Q: What does r2SCAN+rVV10 give for Sr5GeTe3 (Cmcm)?
A: The rigidity modulus is 17 GPa and the Young's modulus is 43 GPa.

Task: estimate the DFT-r2SCAN result for HfSnN$_{2}$ (No. 160).
Answer: rigidity modulus 28 GPa and Young's modulus 72 GPa

Q: What does DFT-r2SCAN give for YPt$_{4}$Al (No. 139)?
A: The rigidity modulus is 76 GPa and the Young's modulus is 200 GPa.

Task: estimate the DFT-PBEsol result for Nb$_{2}$WRe$_{5}$N$_{12}$ (No. 38).
Answer: rigidity modulus 134 GPa and Young's modulus 340 GPa

Q: What does DFT-r2SCAN give for FeNiB (No. 69)?
A: The rigidity modulus is 117 GPa and the Young's modulus is 302 GPa.

Task: estimate the DFT-r2SCAN result for HfZn$_{2}$Al (No. 123).
Answer: rigidity modulus 80 GPa and Young's modulus 194 GPa

Task: estimate the r2SCAN+rVV10 result for Na3ScBr6 (P21/c).
Answer: rigidity modulus 11 GPa and Young's modulus 29 GPa

Q: What does DFT-PBEsol give for Sc$_{3}$GeSi$_{4}$ (No. 174)?
A: The rigidity modulus is 74 GPa and the Young's modulus is 180 GPa.

Q: What does DFT-r2SCAN give for UOTe (P4/nmm)?
A: The rigidity modulus is 44 GPa and the Young's modulus is 106 GPa.

Task: estimate the DFT-r2SCAN result for TlSr4O5 (I4/m).
Answer: rigidity modulus 51 GPa and Young's modulus 128 GPa

Task: estimate the DFT-r2SCAN result for KMn$_{5}$Ge$_{3}$ (No. 139).
Answer: rigidity modulus 21 GPa and Young's modulus 53 GPa

Task: estimate the r2SCAN+U result for ZnPtV2O8 (Pnnm).
Answer: rigidity modulus 50 GPa and Young's modulus 126 GPa

Q: What does DFT-r2SCAN give for GeOsSe (Pmn21)?
A: The rigidity modulus is 111 GPa and the Young's modulus is 267 GPa.

Task: estimate the DFT-r2SCAN result for KPa$_{2}$ZrP$_{4}$ (No. 166).
Answer: rigidity modulus 39 GPa and Young's modulus 100 GPa

Task: estimate the DFT-r2SCAN result for NaAg$_{2}$MgZnGa$_{3}$S$_{8}$ (No. 3).
Answer: rigidity modulus 20 GPa and Young's modulus 54 GPa

Q: What does DFT-r2SCAN give for Sr$_{2}$La$_{4}$Ni$_{7}$Ru$_{5}$ (No. 12)?
A: The rigidity modulus is 30 GPa and the Young's modulus is 83 GPa.

Q: What does DFT-PBEsol give for α-LiFeO2-type LiInO$_{2}$?
A: The rigidity modulus is 57 GPa and the Young's modulus is 143 GPa.

Task: estimate the DFT-r2SCAN result for MgAl$_{2}$SnP$_{4}$ (No. 82).
Answer: rigidity modulus 40 GPa and Young's modulus 101 GPa

Q: What does DFT-r2SCAN give for Zr2Ta4Ni6Al (R-3m)?
A: The rigidity modulus is 101 GPa and the Young's modulus is 258 GPa.

Task: estimate the r2SCAN+rVV10 result for Li$_{2}$CaMg$_{2}$ON$_{2}$ (No. 166).
Answer: rigidity modulus 81 GPa and Young's modulus 193 GPa

Q: What does r2SCAN+U give for Cs$_{6}$InGaNb$_{8}$W$_{8}$O$_{48}$ (No. 1)?
A: The rigidity modulus is 47 GPa and the Young's modulus is 122 GPa.

Task: estimate the DFT-r2SCAN result for V3W13SnSb (I4mm).
Answer: rigidity modulus 107 GPa and Young's modulus 271 GPa

Q: What does DFT-r2SCAN give for perovskite SrIrO$_{3}$ (No. 62)?
A: The rigidity modulus is 64 GPa and the Young's modulus is 172 GPa.

Q: What does r2SCAN+rVV10 give for BaSrCuGaO$_{3}$Se (No. 129)?
A: The rigidity modulus is 50 GPa and the Young's modulus is 128 GPa.

Task: estimate the DFT-r2SCAN result for Ti$_{3}$Re$_{2}$AuHg (No. 123).
Answer: rigidity modulus 67 GPa and Young's modulus 178 GPa

Task: estimate the DFT-r2SCAN result for Mn$_{3}$Al$_{2}$Te$_{6}$ (No. 163).
Answer: rigidity modulus 15 GPa and Young's modulus 40 GPa

Q: What does DFT-r2SCAN give for Li$_{11}$Ti$_{5}$O$_{16}$ (No. 2)?
A: The rigidity modulus is 71 GPa and the Young's modulus is 176 GPa.

Task: estimate the DFT-r2SCAN result for CsCdAl$_{2}$P$_{3}$ (No. 40).
Answer: rigidity modulus 29 GPa and Young's modulus 75 GPa

Task: estimate the r2SCAN+U result for MgVO$_{2}$ (No. 227).
Answer: rigidity modulus 118 GPa and Young's modulus 289 GPa

Q: What does r2SCAN+U give for Li$_{3}$Cr$_{2}$VO$_{6}$ (No. 12)?
A: The rigidity modulus is 82 GPa and the Young's modulus is 205 GPa.

Task: estimate the DFT-r2SCAN result for Er16Ru3Rh3Pt42 (R3m).
Answer: rigidity modulus 85 GPa and Young's modulus 223 GPa

Task: estimate the r2SCAN+rVV10 result for Ta2Co2GaSb (I-42d).
Answer: rigidity modulus 106 GPa and Young's modulus 268 GPa